GaGeTe<sub>2</sub> (space group P3m1, no. 156)
functional: r²SCAN+D4
density: 5.44 g/cm³
energy above competing phases: 61 meV/atom

C12N8S2 (space group Pnnm)
functional: r²SCAN+D4
volume: 14.2 Å³ per atom